Simulation summary

1. Mn₃Ir₃Co₃Pb₂Si in #44: DFT (PBEsol) energy of mixing from MnIrCoPb and MnIrCoSi in the F-43m structure -7.048 meV/atom, Poisson's ratio (Hill average) 0.380, longitudinal speed of sound in a polycrystal 4.423 km/s, transverse speed of sound in a polycrystal 1.944 km/s, elastic Debye temperature 271.0 K